amorphous InGaZnO4 (cooled at 3 K/ps), Zn atom (bonded to 4 O; 3.78 Å from the defect) at interstitial H (charge -1; as H on metal; nearest metals Zn at 1.7 Å, In at 2.0 Å, Ga at 2.4 Å, Zn at 3.0 Å and Ga at 3.1 Å) by DFT (r2SCAN) (remark: such values missed their lab check; a learned potential made the glass; usually not the lowest form at this charge) => quadrupole coupling C_Q of ⁶⁷Zn 45.4 MHz, field-gradient asymmetry η 0.46